First-principles data

Hf2Ru2SiGe [P-6m2], 1 + 1 superlattice; r2SCAN+SOC; density of states within about 0.4 eV of the Fermi level 0.603 states/eV per atom
InAu3Cu3Ag [P-6m2], superlattice period 1 + 1; r²SCAN (remark: doubtful: the k-mesh, or the interpolation on it, may be too coarse); density of states within about 0.4 eV of the Fermi level 0.249 states/eV per atom
MoNbN [P4/nmm]; r²SCAN; density of states within about 0.4 eV of the Fermi level 0.299 states/eV per atom
Al4Rh [I4/m]; BEEF-vdW (remark: doubtful: the average over energy may be far from the value at the Fermi level itself, and can even change the other way); density of states within about 0.4 eV of the Fermi level 0.407 states/eV per atom
Ti4PtRh2 [R-3m]; r2SCAN-L; density of states within about 0.4 eV of the Fermi level 1.179 states/eV per atom
LaYN2 [P4/mmm], 1 + 1 superlattice; rSCAN; density of states within about 0.4 eV of the Fermi level 0.089 states/eV per atom
NiCoIr2Cr2 [P-1], superlattice period 2 + 2; MVS; density of states within about 0.4 eV of the Fermi level 0.934 states/eV per atom
Ru2CoSb [P4/mmm]; v2-sregTM (remark: not the ground state); density of states within about 0.4 eV of the Fermi level 1.010 states/eV per atom; spin polarisation near the Fermi level -18.07 %; largest spin moment on one atom 1.920 μB
PdAg2Ba [Cmcm]; GGA-PBEsol; density of states within about 0.4 eV of the Fermi level 0.396 states/eV per atom
Co3PtZr2Si2Ge2 [Pm], superlattice period 2 + 2; HISS; density of states within about 0.4 eV of the Fermi level 0.282 states/eV per atom
SnCu5 [R32]; OFR2; density of states within about 0.4 eV of the Fermi level 0.294 states/eV per atom
Cr10WMo [Pmma], superlattice period 2 + 2; r²SCAN; density of states within about 0.4 eV of the Fermi level 0.675 states/eV per atom
Y2Si3Ge3 [Amm2], superlattice period 1 + 1; MS2; density of states within about 0.4 eV of the Fermi level 0.317 states/eV per atom
Al3Zr2 [Fdd2]; AM05; density of states within about 0.4 eV of the Fermi level 0.597 states/eV per atom
BaGa3Al [I4mm]; SCAN; density of states within about 0.4 eV of the Fermi level 0.281 states/eV per atom
AuIn2Sn2Sb [P2/m], 1 + 1 superlattice; HSE06; density of states within about 0.4 eV of the Fermi level 0.354 states/eV per atom
NiAu2Li2 [Pmmn], superlattice period 2 + 2; r²SCAN (remark: doubtful: the average over energy may be far from the value at the Fermi level itself, and can even change the other way); density of states within about 0.4 eV of the Fermi level 0.449 states/eV per atom
GaInTa4 [C2/m]; GGA-PBEsol; density of states within about 0.4 eV of the Fermi level 0.779 states/eV per atom
Nb2C [P-3m1]; HSE06; density of states within about 0.4 eV of the Fermi level 0.278 states/eV per atom
IrFeRh6 [P-3m1], superlattice period 2 + 2; r²SCAN; density of states within about 0.4 eV of the Fermi level 1.114 states/eV per atom; spin polarisation near the Fermi level 12.84 %; largest spin moment on one atom 3.440 μB
AgAu [R-3m]; vdW-DF-C09; density of states within about 0.4 eV of the Fermi level 0.266 states/eV per atom
YCaS2 [P4/mmm]; LDA; density of states within about 0.4 eV of the Fermi level 0.292 states/eV per atom
AlGa2BP3Sb [P3m1], superlattice period 1 + 1; r²SCAN; density of states within about 0.4 eV of the Fermi level 0.134 states/eV per atom
Co2C [Pnnm]; HSE06; density of states within about 0.4 eV of the Fermi level 0.518 states/eV per atom